According to HSE06, a neutral vacant Pd site in a sheet of PdGeSe4 (36-atom cell) has a theoretical widest band gap in the vicinity of the Fermi level of 0.652 eV and a theoretical E_gap (HOMO-LUMO) of 0.000 eV.